r2SCAN predicts that O_i in ZrN (Fm-3m) (ground-state configuration, O adjacent to 4 Zr and 4 N) has a vibrational energy ħω of O in the fixed host (lowest of three modes) of 81 meV, a vibrational energy ħω of O in the fixed host (middle of three modes) of 81 meV and a vibrational energy ħω of O in the fixed host (highest of three modes) of 81 meV.
HSE06 gives the (Ga_Al–Li_Al) defect complex in AlN (charge +1, spin 3/2, about Cs symmetry, nucleus: Al with 4 N at 1.87 to 1.90 Å, 1.9 Å from the atom with the most spin, mean of 2 alike) a quadrupole coupling eQVzz/h of ²⁷Al of 3.91 MHz, a field-gradient asymmetry η of 0.43, a net spin on the atom (in its Voronoi cell) of -0.003 electrons, a net s spin on the atom (in its PAW sphere) of -0.003 electrons, a net p spin on the atom (in its PAW sphere) of -0.005 electrons and a net d spin on the atom (in its PAW sphere) of 0.004 electrons.
r2SCAN+rVV10//rev-vdW-DF2 predicts that HCOOH(ads) → CHOH(ads) + O(ads) on Mo(321) at a Cl precoverage of 7.2 nm⁻² (A = 1.11 nm²) (remark: not checked against measurements; the layer rearranges into a higher form than its reference, and a lower one may exist) has a reaction energy (each species adsorbed separately) of -1.00 eV.
r2SCAN-D4/SMD//B3LYP-D4 predicts that aqueous-phase oxidation of the Ge-Ge bond of GeH(GeH3)2-GeH3 (Ge cluster model) by H2O2 + NH3 (3 additional explicit water molecules, 1 M preassociated etchant, single-step oxidation) (remark: this method missed its lab check; ωB97M-V's barriers for Ge and SiGe are far above those from measured etch rates) has a Gibbs energy barrier at 25 °C (largest rise from the reactants or any minimum reached first) of 102.4 kJ/mol and a log10 of the Eyring rate per bond in s⁻¹ (25 °C, 1 mol/L of preassociated etchant) of -5.1.